Calculated properties

* unimolecular decomposition GeCl(NH2)⁻ → NH2 + GeCl⁻ in vacuum: ωB97M-V//ωB97X-D3(BJ) (remark: not checked against measurements) energy of dissociation at 0 K 3.03 eV
* α-quartz SiO2 [P3221, #154], v_O-Mg_Si, charge 0, atom: O with 1 Si at 1.55 Å and 1 Mg at 1.82 Å, 1.8 Å from the defect: r²SCAN ΔSCF (remark: such values missed their lab check; an unsure alignment) O 1s core-level binding energy shift from the defect-free crystal -2.57 eV, initial-state term of ΔEB(O 1s) (defective minus perfect crystal) -2.37 eV
* bare Cu(111) slab, HfI4 adsorbed on a full inhibitor layer of pyridine (bound by pyridine → C5H4N* + ½ H2; 4.7 per nm²), 1.48 nm² surface unit cell, gas-phase pressure of 10 Pa: transition-state theory on r²SCAN+rVV10 (remark: not checked against measurements; with estimated vibrations) log10 of the equilibrium fractional coverage by the intact molecule at 250 °C, ignoring reactions -9.1
* near-interface Ge dangling bond backed by three Ge, SiO2 on Ge(001), 1.1 Å into the Ge from interface 2, total charge 0, reaction: Ge• + H2 → Ge-H + H: r²SCAN (remark: one path at one site in one model; a doubtful saddle; no saddle lies above both ends; not checked against measurements) transition-state energy relative to the isolated neutral dangling bond and gas-phase H2 1.49 eV
* gas-phase reaction cyclo[C(CH2CH3)CH2CH2CH2CH2CH] → cyclo[C(CH2CH3)CHCH2CH2CHCH] + H2: transition-state theory on ωB97M(2)//PBE0-D3(BJ) with Lindemann falloff (remark: the same calculation in ωB97M-V missed its lab check on main-group rates) base-10 logarithm of the reaction rate constant in s⁻¹ at 300 °C in N2 at 100 Pa -11.2
* post-reactive complex for HfCl4 + Si2H6 → HfHCl3 + SiH3SiH2Cl (ligand exchange, gas phase), singlet spin state: PBE0-D3(BJ)//ωB97X-D3(BJ) (remark: not checked against measurements) H(298 K) − ΣH(free reactants, 298 K) 83.9 kJ mol⁻¹
* wz-AlN with B on 25% of all cation sites, ordered into alternate cation layers along c, variable-cell relaxation to zero stress, Al36B12N48 supercell: HSE static dielectric constant perpendicular to c at fixed strain 9.07, static dielectric tensor component ε33 at fixed strain 9.51
* gaseous CH3CF3, name: 1,1,1-trifluoroethane: ωB97X-D3(BJ) distance between bonded carbon and hydrogen atoms 1.090 Å, distance between the C atoms 1.504 Å, distance between bonded carbon and fluorine atoms 1.348 Å